## tetragonal calcium platinum nickel germanide (Ca₂Pt₃NiGe₄) in P4̄m2, neutral nickel-on-platinum antisite (5-fold site), cell size N_atoms = 30
r2SCAN results
mean outward shift of the defect site's first shell of neighbours: -0.132 Å
largest shift of a host atom: 0.133 Å

## trigonal ordered Sn₀.₅Si₁.₅GeC in P3m1, neutral carbon vacancy (next to 3 Si and 1 Sn), cell size N_atoms = 32
PBEsol results
mean outward shift of the defect site's first shell of neighbours: -0.061 Å
largest shift of a host atom: 0.629 Å

## monoclinic intermetallic Ag₈Al₃ in C2/m, neutral aluminum vacancy (next to 12 Ag), cell size N_atoms = 33
r2SCAN results
mean outward shift of the defect site's first shell of neighbours: -0.009 Å
largest shift of a host atom: 0.056 Å

## trigonal mercury zinc selenide (Hg₂ZnSe₃) in P3m1, neutral selenium vacancy (next to 3 Hg and 1 Zn), cell size N_atoms = 24
r2SCAN results
mean outward shift of the defect site's first shell of neighbours: -0.364 Å
largest shift of a host atom: 0.663 Å

## ScNbSi in P4/nmm, neutral Sc vacancy, 24-atom cell
r2SCAN results
mean outward shift of the defect site's first shell of neighbours: 0.029 Å
largest shift of a host atom: 0.040 Å

## rhombohedral bismuth telluride (Bi₁₀Te₃) in R3̄m, neutral bismuth-on-tellurium antisite (6-fold site), cell size N_atoms = 52
r2SCAN+D3(BJ) results
mean outward shift of the defect site's first shell of neighbours: -0.032 Å
largest shift of a host atom: 0.051 Å

## monoclinic YInGeS₄ in P2₁, neutral indium vacancy, cell size N_atoms = 28
PBEsol results
mean outward shift of the defect site's first shell of neighbours: 0.013 Å
largest shift of a host atom: 0.436 Å

## orthorhombic zirconium cobalt silicide (ZrCoSi₃) in Cmmm, neutral silicon vacancy (site 3 of 3), cell size N_atoms = 50
r2SCAN results
mean outward shift of the defect site's first shell of neighbours: -0.183 Å
largest shift of a host atom: 0.214 Å

## tetragonal intermetallic Co₂NiAl in P4/mmm, neutral cobalt-on-nickel antisite, cell size N_atoms = 32
PBEsol results
mean outward shift of the defect site's first shell of neighbours: 0.000 Å
largest shift of a host atom: 0.011 Å

## NbNiSn in P63/mmc, neutral Ni vacancy, 36-atom cell
r2SCAN results
mean outward shift of the defect site's first shell of neighbours: -0.189 Å
largest shift of a host atom: 0.238 Å

## CsRb2Au3As2 in R-3m, neutral As vacancy, 32-atom cell
r2SCAN results
mean outward shift of the defect site's first shell of neighbours: -0.020 Å
largest shift of a host atom: 0.404 Å

## monoclinic Ti₈C₃N₄ in C2/m, neutral titanium vacancy (next to 3 C and 2 N), cell size N_atoms = 30
r2SCAN results
mean outward shift of the defect site's first shell of neighbours: 0.060 Å
largest shift of a host atom: 0.094 Å

## rhombohedral Al₂NP in R3m, neutral aluminum vacancy (4-fold site), cell size N_atoms = 52
r2SCAN+D3(BJ) results
remark: doubtful: the result may have an error that comes from the set-up or the analysis
mean outward shift of the defect site's first shell of neighbours: 0.238 Å

## tetragonal ordered Hf₀.₅Ti₁.₅P in I4mm, neutral hafnium vacancy, cell size N_atoms = 30
r2SCAN results
mean outward shift of the defect site's first shell of neighbours: -0.018 Å
largest shift of a host atom: 0.035 Å

## trigonal calcium rhodium oxide (CaRh₂O₆) in P3̄1m, neutral rhodium vacancy, cell size N_atoms = 27
r2SCAN results
remark: doubtful
mean outward shift of the defect site's first shell of neighbours: 0.193 Å
largest shift of a host atom: 0.204 Å

## rhombohedral intermetallic Hf₂Ti₃Rh in R3̄m, neutral titanium vacancy, cell size N_atoms = 24
PBEsol results
mean outward shift of the defect site's first shell of neighbours: -0.022 Å
largest shift of a host atom: 0.144 Å

## tetragonal intermetallic Ca₂Ni₃CuGa₄ in P4̄m2, neutral copper-on-gallium antisite (site 3 of 3), cell size N_atoms = 30
r2SCAN results
mean outward shift of the defect site's first shell of neighbours: -0.112 Å
largest shift of a host atom: 0.344 Å

## K2CdN12 in C2/m, neutral N vacancy (site 4 of 6), 45-atom cell
PBEsol results
mean outward shift of the defect site's first shell of neighbours: -0.180 Å
largest shift of a host atom: 0.381 Å

## tetragonal ordered Ga₀.₂₅Al₀.₇₅N in I4̄2m, neutral aluminum-on-gallium antisite, cell size N_atoms = 40
r2SCAN results
mean outward shift of the defect site's first shell of neighbours: -0.051 Å
largest shift of a host atom: 0.051 Å

## monoclinic In₆GaAs₂Sb₅ in Cm, neutral antimony vacancy (site 5 of 5), cell size N_atoms = 42
r2SCAN results
mean outward shift of the defect site's first shell of neighbours: -0.402 Å
largest shift of a host atom: 0.592 Å

## tetragonal intermetallic MnFe₂Rh₉ in P4/mmm, neutral iron vacancy, cell size N_atoms = 48
r2SCAN results
remark: not the ground state
mean outward shift of the defect site's first shell of neighbours: -0.030 Å
largest shift of a host atom: 0.040 Å

## rhombohedral magnesium cobalt bismuth oxide (MgCo₂BiO₆) in R3, neutral cobalt-on-magnesium antisite, cell size N_atoms = 40
r2SCAN results
mean outward shift of the defect site's first shell of neighbours: -0.035 Å
largest shift of a host atom: 0.113 Å

## monoclinic ordered Cd₀.₃₇₅Hg₀.₁₂₅Zn₀.₅S in Pm, neutral mercury-on-zinc antisite (site 3 of 4), cell size N_atoms = 32
r2SCAN results
mean outward shift of the defect site's first shell of neighbours: 0.160 Å
largest shift of a host atom: 0.212 Å

## tetragonal intermetallic FeCoPdNi in P4mm, neutral nickel vacancy, cell size N_atoms = 32
PBEsol results
mean outward shift of the defect site's first shell of neighbours: -0.034 Å
largest shift of a host atom: 0.101 Å